{"compound": "Y₃CuAs₂O₂", "space_group": "C2/m", "method": "r2SCAN+rVV10", "ΔH_f [eV per atom]": -2.27}